{"compound": "amorphous InGaZnO4 with 6.9 OH per nm²", "system": "reaction O-H* + Ru(tmm)(CO)3 → O-Ru(CO)3(tmm·H)* (Ru(tmm)(CO)3 = tricarbonyl(trimethylenemethane)ruthenium), 1.16 nm² cell", "method": "rev-vdW-DF2//r2SCAN+rVV10", "remark": "not checked against measurements; one patch of a glass that a learned potential made; the slab has a lower form", "reaction energy (from the separated reactants to the adsorbed products) [eV]": -0.56}
{"compound": "TiAl3", "space_group": "No. 139", "system": "C diffusing interstitially, highest-D direction, near-isotropic, exposed to CH4 and H2 each at 1 bar, Henrian behavior and no compound precipitation assumed", "method": "r2SCAN + harmonic transition-state theory", "remark": "not checked against measurements", "log10 of the permeability in atoms/(m s) (100 °C)": -19.2, "log10 of the permeability in atoms/(m s) (400 °C)": 1.8}